Calculated properties

Task: estimate the HSE06-D3(BJ)//r2SCAN+rVV10 result for the reaction SiH3CH3(g) → SiH3* + CH3* (dissociative adsorption) at neighbouring atoms of two dimers in one row (bare Si and bare Si) on otherwise H-terminated Si(001)-(2×1) (surface supercell of 2.36 nm²) (remark: r2SCAN+rVV10 missed its lab check on barriers).
Answer: activation barrier (from the adsorbed state) 0.96 eV, transition-state energy (relative to the separated reactants) 0.52 eV, reverse barrier 3.18 eV and overall barrier (largest rise from any state to a later one) 0.96 eV

Q: What does ωB97M-V//r2SCAN+rVV10 give for the reaction C2H4(g) → C2H4* (addition to dangling bonds; one C atom bonds to each site) at the two atoms of one dimer (bare Ge and bare Ge) on otherwise Cl-terminated Si(001)-(2×1) (surface supercell of 2.36 nm²) (remark: r2SCAN+rVV10 missed its lab check on barriers)?
A: The activation barrier (from the adsorbed state) is 0.52 eV, the transition-state energy (relative to the separated reactants) is -0.53 eV and the reverse barrier is 1.23 eV.

Task: estimate the rev-vdW-DF2//r2SCAN+rVV10 result for the reaction O-AlMe2* + NH3 → O-AlMe(NH2)* + CH4 (co-reactant's ligand exchange; following O-H* + AlMe3 → O-AlMe2* + CH4; the grafted Al is bonded to one O and one OH of the surface) on α-cristobalite SiO2(101) with 4.9 single silanols per nm² (1.63 nm² cell) (remark: r2SCAN+rVV10 missed its lab check on barriers).
Answer: activation barrier (from the adsorbed state) 0.83 eV, transition-state energy (relative to the separated reactants) -0.14 eV and reverse barrier (from the adsorbed products) 0.45 eV

Task: estimate the rev-vdW-DF2 on r2SCAN+rVV10 geometries result for the reaction Si-N + H2S → Si-SH + H-N of one molecule with one Si-N bond in amorphous phase of Si₃N₄ (one bond chosen for a low-lying TS, d(Si–N) = 1.82 Å, ∠Si–N–Si = 90° and 134° from this bond, 4 N on the attacked Si, 3 Si on the leaving N) (remark: barely checked against measurements; a learned potential made the glass; other bonds change too; probably about 0.2 eV too low, to judge by coupled cluster on molecules; the highest of 2 saddles; the molecule is no longer intact at the start).
Answer: activation barrier (from the molecule's lowest state beside the bond) 0.43 eV

Task: estimate the optB88-vdW//r2SCAN+rVV10 result for the reaction CH3S* → CH3* + S* at a full inhibitor layer of methanethiol (bound by MeSH → CH3S* + ½ H2; 7.8 per nm²) on pristine Mo(110) (supercell area of 1.54 nm²) (remark: r2SCAN+rVV10 missed its lab check on layers' densities and losses).
Answer: activation barrier 0.67 eV